Within transition-state theory on HSE06-D3(BJ)//r²SCAN+rVV10, the reaction O-H* + HfCp(NMe2)3 → O-Hf(C5H5)(NMe2)2* + HNMe2 (HfCp(NMe2)3 = (cyclopentadienyl)tris(dimethylamido)hafnium) at a full inhibitor layer of (dimethylamino)dimethyl(octyl)silane (bound by SiMe2(nOct)(NMe2) + H* → SiC10H23* + C2H7N; 2.8 per nm²) on amorphous SiO2 surface with an OH density of 4.1 nm⁻² (1.45 nm² cell, gas at 10 Pa) (remark: not checked against measurements; from a constrained structure, not a true saddle; one patch of a glass that a learned potential made; the final products' energy is unknown; the slab has a lower form; with estimated vibrations) is found to have a log10 of the net rate per site in s⁻¹, ignoring competing reactions (150 °C) of -53.6, a log10 of the net rate per site in s⁻¹, ignoring competing reactions (250 °C) of -44.3 and a log10 of the net rate per site in s⁻¹, ignoring competing reactions (350 °C) of -38.0.

The reaction O-H* + Hf(NMe2)4 → O-Hf(NMe2)3* + HNMe2 (Hf(NMe2)4 = tetrakis(dimethylamido)hafnium) at a full inhibitor layer of octylphosphonic acid (bound by OctPO3H2 + OH* → PC8H17O3* + H* + H2O; 5.0 per nm²), less one molecule per cell, on amorphous HfO2 surface with an OH density of 6.7 nm⁻² (1.19 nm² cell, gas at 10 Pa) was studied in transition-state theory on rev-vdW-DF2//r²SCAN+rVV10 (remark: not checked against measurements; from a constrained structure, not a true saddle; one patch of a glass that a learned potential made; the final products' energy is unknown; the reference layer relaxed to a lower form; with estimated vibrations), where its log10 of the net rate per site in s⁻¹, ignoring competing reactions (150 °C) equals -68.2, its log10 of the net rate per site in s⁻¹, ignoring competing reactions (250 °C) equals -56.2 and its log10 of the net rate per site in s⁻¹, ignoring competing reactions (350 °C) equals -48.0.

The reaction HfCp(NMe2)3 → Hf(C5H5)(NMe2)2* + NMe2* (HfCp(NMe2)3 = (cyclopentadienyl)tris(dimethylamido)hafnium) at a full inhibitor layer of isopropanol (bound by iPrOH → C3H7O* + ½ H2; 3.4 per nm²) on bare Cu(111) slab (1.48 nm² cell) was studied in r²SCAN+rVV10 (remark: the inhibitors move aside, over an unknown barrier), where its reacting Hf-N distance at the transition state equals 3.45 Å and its reacting N-Cu distance at the transition state equals 2.87 Å.

The reaction [C4H9S]* + Hf(MeCp)2Me2 → Me* + [C4H9S]Hf(MeCp)2Me (Hf(MeCp)2Me2 = dimethylbis(methylcyclopentadienyl)hafnium) at a full inhibitor layer of butanethiol (bound by BuSH → C4H9S* + ½ H2; 6.1 per nm²), less one molecule per cell, on bare W(110) slab (1.48 nm² cell, gas at 10 Pa) was studied in transition-state theory on r²SCAN+rVV10 (remark: not checked against measurements; from a constrained structure, not a true saddle; the reference layer relaxed to a lower form; with estimated vibrations), where its log10 of the prefactor of the reaction from the adsorbed state in s⁻¹ (250 °C) equals 11.3 and its log10 of the rate constant of the reaction from the adsorbed state in s⁻¹ (250 °C) equals -39.9.